First-principles data

r2SCAN gives CaZnC2O6 in R-3, rhombohedral a crystal density of 3.50 g/cc, a ΔE vs. competing phases of 1 meV per atom and a cohesive energy of 5.59 eV/atom. When it is measured, the density is 3.45 g/cm³ (minrecordite). HSE06, with the vacuum from r²SCAN+rVV10 predicts that the (112) surface of Cr2BiLiO8 in I-4, tetragonal has a HSE06 depth of the valence band maximum below the vacuum level of 8.25 eV and an EA (HSE06, most stable surface) of 5.42 eV. r²SCAN+rVV10 predicts that the (101) surface of PdCa2H4 in I4/mmm, tetragonal (remark: may be polar) has a specific surface energy of 0.8 J m⁻². r2SCAN predicts that LuGaGeO5 in Pbam has a magnetization M of 0.0 μB per atom. VASP (PBE, full mesh) predicts that Se in 4 µm thick Si doped to 1 × 10¹⁵ cm⁻³ has a first level above the valence band edge of 0.382 eV, an EC − ET of the last level of 0.433 eV and a log10 of the dark current density of -16.6 A/cm². Our DFT code (r²SCAN) predicts that cubic BN:Be (N_Be = 10^18.95 cm⁻³, T_growth = 1700 °C, anion share = 1) has a log₁₀ of the free-hole density nh in cm⁻³ of 18.27, an EA − EV of 0.174 eV, a log₁₀ of the solute saturation concentration in cm⁻³ of 19.79 and a dopant chemical potential relative to saturation of -0.662 eV. r²SCAN+rVV10, against HSE06's band edges predicts that a phosphorus-for-sulfur substitution in BeLi2S2 in P-4m2, tetragonal has a donor transition level below the conduction band minimum of 2.57 eV, a dopant acceptor level above the valence band maximum of 1.53 eV and a depth ΔE of the deepest defect level from the closer of Ec and Ev of 1.53 eV. r²SCAN+rVV10 gives the (110) surface of YRhTe in F-43m a VBM depth below vacuum of 3.4 eV. r2SCAN predicts that Pd4P in P-421c has a calculated Eg of 0.0 eV. RPBE harmonic vibrations predicts that a slab of platinum on rhenium on ruthenium (0001) subjected to −0.2 percent strain at 190 °C has a metal–CO stretching frequency for on-top CO of 449 cm-1 and a ν_C–O (on-top CO) of 2064 cm-1. r²SCAN+D4 predicts that the (012) surface of GeI2 in Pmmn, orthorhombic (remark: perhaps lowered by a distortion) has a specific surface energy of 0.1 J m⁻². r²SCAN+rVV10 gives MnOBr in Pmmn, orthorhombic a site magnetic moment (max.) of 3.41 μ_B, a μ_0M_s of 0.88 T, a magnitude of the spin polarisation P at the Fermi energy of 100 % and an E(lowest non-FM order) − E(FM) of 8 meV per magnetic atom. r2SCAN gives ilmenite-type TaLiO3 in R-3, rhombohedral a crystal density of 7.00 g/cc, a ΔE vs. competing phases of 52 meV per atom and a cohesive energy of 6.48 eV/atom. Measurements on TaLiO3 (3m, R3c) find a density of 7.45 g/cm³ (single crystal). r2SCAN gives Ni4AcCa in F-43m, cubic a cell volume per atom of 16 Å³/atom. Our DFT code (r²SCAN) gives WS2 with 20% MoS2, doped with 10^20.6 cm⁻³ Nb, grown at 1000 °C with anion share 0.87 (remark: an upper limit) a base-10 logarithm of the compensating charge per cubic centimeter of 12. HSE06+D3 gives Ga2Cd2S5 in C2, monoclinic a magnetization M of 0.0 μB per atom.